Computed values

Q: What does r2SCAN+rVV10 give for a vertical MoTeS/PbI$_2$ heterostructure of monolayers?
A: The binding energy is 12.1 meV/Å², the spacing is 3.52 Å and the interface dipole is 0.114 eV.

Task: estimate the r2SCAN+rVV10 with HSE06 band edges result for P4/nmm TmOI(001) on Fm-3m KH(100) (remark: 4f levels left out).
Answer: valence offset (film less substrate) -2.25 eV and conduction offset (film less substrate) -2.74 eV

Task: estimate the r2SCAN+rVV10 with HSE06 band edges result for a vertical CdPSe$_3$/ZrNCl heterostructure of monolayers.
Answer: electron barrier from the lower sheet into the upper 0.673 eV

Task: estimate the r2SCAN+rVV10 result for P-4m2 CdZnTe2(100) [zincblende (110)] on R-3m SrCN2(01-12).
Answer: work of separation 0.395 J/m², shortest distance across 2.03 Å and interface dipole 1.17 eV

Task: estimate the r2SCAN+rVV10 with HSE06 band edges result for PrNbO$_4$(010) with a GaP(110) overlayer (remark: 4f levels left out).
Answer: valence offset (film less substrate) 3.24 eV and conduction offset (film less substrate) 0.215 eV

Q: What does r2SCAN+rVV10 give for P63/mmc Mg(10-10) on Fd-3m YPt2(111), fit 3?
A: The work of separation is 3.05 J/m², the shortest distance across is 2.62 Å and the contact potential is -1.28 eV.

Task: estimate the r2SCAN+rVV10 with HSE06 band edges result for cubic ZnS(110) with a Bi$_2$MgO$_6$(110) overlayer.
Answer: valence offset (film less substrate) -0.925 eV and conduction offset (film less substrate) -3.26 eV

Task: estimate the r2SCAN+rVV10 result for BeSe(110) with a Ti$_2$AlN(0001) overlayer (remark: this method failed a lab check: work of separation).
Answer: work of separation 2.26 J/m²

Q: What does r2SCAN+rVV10 with HSE06 band edges give for a Hf$_2$Si(101) contact to WSe$_2$(0001) (remark: this method failed a lab check: a barrier's change between two metals on one substrate)?
A: The electron barrier is 0.508 eV and the hole barrier is 0.908 eV.

Q: What does r2SCAN+rVV10 give for LaYO$_3$(100) with a Nb(110) overlayer (remark: this method failed a lab check: work of separation)?
A: The work of separation is 1.90 J/m².

Q: What does HSE06 with r2SCAN's spin-orbit shift give for a vertical SnS/WTeS heterostructure of monolayers?
A: The theoretical lower sheet's gap is 1.65 eV and the theoretical upper sheet's gap is 2.13 eV.

Task: estimate the r2SCAN+rVV10 with HSE06 band edges result for Na(110)/Mg-terminated KMgF$_3$(001) (cubic perovskite structure).
Answer: electron barrier 2.35 eV

Q: What does r2SCAN+rVV10 with HSE06 band edges give for InP(110) with a BaHCl(001) overlayer?
A: The valence offset (film less substrate) is -1.25 eV and the conduction offset (film less substrate) is 1.80 eV.

Q: What does r2SCAN+rVV10 give for Mg$_4$Nb$_2$O$_9$(0001) with a LiO(0001) overlayer?
A: The work of separation is 1.64 J/m², the shortest distance across is 2.02 Å and the interface dipole is -1.21 eV.

Task: estimate the r2SCAN+rVV10 result for CdI2 on PtTeS.
Answer: binding energy 11.8 meV/Å², spacing 3.52 Å and interface dipole -0.213 eV

Q: What does r2SCAN+rVV10 with HSE06 band edges give for orthorhombic Ag₂BaSnSe₄ (010) with a cubic aluminum arsenide (111)A overlayer?
A: The valence offset (film less substrate) is -1.39 eV and the conduction offset (film less substrate) is -0.284 eV.